compound  method  result
oxidative addition reaction RhCl(PF3) + SiHCl3 → RhH(SiCl3)Cl(PF3) in the gas phase  ωB97X-D3(BJ)  q$_{Hirshfeld}$(Rh) in the first reactant 0.35 e; length of the silicon–hydrogen bond that reacts in the second reactant 1.47 Å; Mayer bond order of the second reactant's reacting silicon–hydrogen bond 0.94; Si Hirshfeld charge (reactant 2) 0.35 e
vapor-phase oxidative addition (OA) step Rh(CH$_2$CHCH$_2$)(CO) + HF → RhH(CH$_2$CHCH$_2$)F(CO)  ωB97X-D3(BJ)  q$_{Hirshfeld}$(Rh) in the first reactant 0.19 e; length of the fluorine–hydrogen bond that reacts in the second reactant 0.93 Å; Mayer bond order of the second reactant's reacting fluorine–hydrogen bond 0.97; F Hirshfeld charge (reactant 2) -0.22 e